Calculated properties

4H-SiC (space group P63mc), Cl on C's site next to Ga on Si's site, 4H polytype, charge +1, spin 1/2, on the hexagonal site of C and the hexagonal site of Si, about Cs symmetry, nucleus: Cl with 3 Si at 2.22 to 2.47 Å and 1 Ga at 2.36 Å, part of the defect, 2.47 Å from the atom with the most spin / r2SCAN on HSE06 geometries (remark: the sign means little, as η is near 1) / quadrupole coupling eQVzz/h of ³⁵Cl: 13.0 MHz